MgGa2GeN4 in I-42m | r2SCAN+SOC | magnitude of the valence-band spin splitting: 0.00 meV | conduction-electron spin splitting: 0.00 meV
LaRh5Sn2 in Immm | r2SCAN | shortest Rh–Sn bond length: 2.57 Å | shortest La–Rh bond length: 3.20 Å